Computed values

With DFT-HSE06, we obtain for KGaS2 in I-42d a calculated band gap of 3.70 eV. With DFT-r2SCAN, we obtain for orthorhombic Hf$_3$Pt$_2$CuInSn$_2$ in No. 44 a calculated band gap of 0.49 eV.